tetragonal Mo<sub>2</sub>TaHf (P4/mmm), on the lattice of TiTaMo2 by PBEsol => electronic DOS in a window of about ±0.2 eV centered on the Fermi energy 1.021 states/eV per atom, avg. Fermi velocity v<sub>F</sub> 5.407 10⁵ m/s, ħω_p (directional average) 8.421 eV, ħω_p,ab 8.413 eV, ω<sub>p</sub> ∥ c 8.438 eV, ρ<sub>0λ</sub> averaged over transport directions 4.929 10⁻¹⁶ Ω m²
tetragonal PdCo<sub>4</sub>Fe<sub>5</sub> (P4/mmm), +0.5% biaxial strain in the (001) plane by LDA => electronic DOS in a window of about ±0.2 eV centered on the Fermi energy 0.812 states/eV per atom, spin polarization near the Fermi level -65.30 %, maximum local spin moment 2.795 Bohr magnetons